Compound; Symmetry; Theory; Result
orthorhombic SnTe2Se; Cmcm, no. 63; r²SCAN+rVV10; "5s-projected local density of states at the Fermi level per eV per tin atom 0.17; 5p-projected local density of states at the Fermi level per eV per tin atom 0.084; 5s-projected local density of states at the Fermi level per eV per tellurium atom 0.023; 5p-projected local density of states at the Fermi level per eV per tellurium atom 0.40; 4p-projected local density of states at the Fermi level per eV per selenium atom 0.31"
cubic FeCrVGe; F-43m, no. 216; r2SCAN; "3d-projected local density of states at the Fermi level per eV per vanadium atom 0.25; 3d-projected local density of states at the Fermi level per eV per chromium atom 0.83; 3d-projected local density of states at the Fermi level per eV per iron atom 0.80; 4s-projected local density of states at the Fermi level per eV per germanium atom 0.001; 4p-projected local density of states at the Fermi level per eV per germanium atom 0.020"